Crystal	Functional	Minimum interfacial distance [Å]	Interface dipole [eV]
cubic BAs (110) covered by monoclinic Pd5B2 (100)	r²SCAN+rVV10	2.13	-0.244
cubic HfO2 (111) covered by hexagonal YCu5 (10-10)	r²SCAN+rVV10	2.06	0.0128